When ThTeI2 [C2/m] is calculated with r2SCAN+D4, the crystallographic density Dx is 6.72 g cm⁻³ and the ΔE vs. competing phases is 1 meV per atom. When OsSc2 [I4/mmm] is calculated with DFT-PBE, the calculated VBM–CBM gap is 0.00 eV. We ran r2SCAN+rVV10 on RhRu2La2 [Cmce] and found that its enthalpy of formation is -0.28 eV per atom. When IrCa2 [P42/mnm] is calculated with DFT-PBE, the magnetic moment per atom is 0.00 μ_B/atom. When ThAc2N2 [P-3m1] is calculated with DFT-r2SCAN, the highest magnetic moment on any atom is 0.12 μB, the μ0M is 0.14 T and the absolute value of the spin polarization at EF is 14 %. When La8Sb7 [Fm-3m] is calculated with DFT-r2SCAN, the highest magnetic moment on any atom is 0.05 μB, the μ0M is 0.03 T, the absolute value of the spin polarization at EF is 21 % and the min(E_non-FM) − EFM is 3.2 meV per magnetic atom. We ran DFT-r2SCAN on CdNi2Mg2Gd2 [Cmmm] and found that its volume is 21.1 A^3/atom. When BAs doped to 10^19.6 cm⁻³ with beryllium and grown at 900 °C with the anion chemical potential a fraction 0.5 of the way from the anion-poor to the anion-rich limit is calculated with HSE (25% exact exchange, 33% in cubic BN), the acceptor transition level relative to the VBM is 0.0488 eV.